crystal	theory	valence band offset ΔE$_v$ (positive if lower in SiO$_2$) [eV]	conduction band offset ΔE$_c$ (positive if lower in SiO$_2$) [eV]
Pbcm PbO(100) on I-42d SiO2(100)	r²SCAN+rVV10 with HSE06 band edges	4.55	-0.374